{"compound": "ordered InGa0.5Al0.5O3", "space_group": "#8", "method": "DFT (PBEsol)", "cell length b [Å]": 3.166, "c-axis length [Å]": 5.975}